Computed values

According to DFT (PBEsol), monoclinic CdZnSi<sub>2</sub>O<sub>6</sub> (space group C2/c) has a ⟨d<sub>NN</sub>⟩ (Cd site, 8-fold coordination) of 2.535 Å.
At the DFT (PBE) level, rhombohedral ordered Hf<sub>0.4</sub>Ti<sub>0.6</sub>N (space group R-3m) (+1% (0001) biaxial strain) shows a perpendicular strain ε<sub>⊥</sub> along the (0001) normal of -0.759 %.
At the DFT (PBE) level, orthorhombic InAlPAs (space group Pmm2) (at 1 gigapascals) shows an a of 4.087 Å, a unit-cell parameter b of 4.117 Å, a length of lattice vector c of 5.815 Å, a crystal density of 4.204 g/cm³, an avg. NN distance r<sub>NN</sub> of 2.463 Å and a shortest Al nearest-neighbour distance of 2.409 Å.
According to PET-OMAD-S (machine-learned potential), monoclinic TiSiO<sub>4</sub> (space group P2<sub>1</sub>/c) has a volume per atom of 9.0 Å^3/atom.
At the MACE-MPA-0 (machine-learned potential) level, SnZn4O5 (space group Imm2) shows a volume per atom of 13.6 Å^3/atom.
According to DFT-LDA, cubic Mg<sub>3</sub>CuO<sub>4</sub> (space group Pm-3m) (+1% (001) biaxial strain) has a D(E) averaged from about 0.2 eV below to about 0.2 eV above E<sub>F</sub> of 0.172 states/eV per atom.
According to MACE-MPA-0+D3(BJ) (machine-learned potential), trigonal In<sub>4</sub>PAs<sub>2</sub>Sb (space group P3m1) has a formation energy per atom of -0.13 eV per atom.
According to r2SCAN meta-GGA, RuCuBC (space group Amm2) has a D(E) averaged from about 0.2 eV below to about 0.2 eV above E<sub>F</sub> of 0.404 states/eV per atom and a ⟨v<sub>F</sub>⟩ of 3.773 10⁵ m/s.
According to DFT (PBE), orthorhombic TiO<sub>2</sub> (space group Pnma) has a ΔE (vs. C2/m phase) of 12.95 meV per atom.
According to DFT (PBEsol), tetragonal InScNiO<sub>4</sub> (space group I4mm) has a crystal density of 6.186 g/cm³, an avg. NN distance r<sub>NN</sub> of 1.931 Å, an a of 3.663 Å, a length of lattice vector c of 11.30 Å and a d<sub>avg</sub> (In site to first-shell neighbours) of 2.049 Å.
According to PET-OMAD-S (machine-learned potential), orthorhombic ordered Zr<sub>0.5</sub>Ti<sub>0.5</sub>Ge (space group Cmmm) has a formation energy per atom of -0.59 eV per atom.
At the r2SCAN meta-GGA level, orthorhombic ZrTi<sub>3</sub>V<sub>2</sub>N<sub>6</sub> (space group Pmm2) shows a calculated energy gap of 0.00 eV.